{"compound": "3R-CuAlO2", "system": "beryllium at the aluminum position, 1 in 7", "method": "r²SCAN", "total spin moment per cell [Bohr magnetons]": 1, "maximum spin magnetic moment on a single atom [Bohr magnetons]": 0.142}
{"compound": "LiB6C", "space_group": "Amm2", "system": "neutral vacant boron site (site 3 of 5), 64-atom cell", "method": "r²SCAN", "remark": "doubtful", "total spin moment per cell [Bohr magnetons]": 0.333, "maximum spin magnetic moment on a single atom [Bohr magnetons]": 0.029}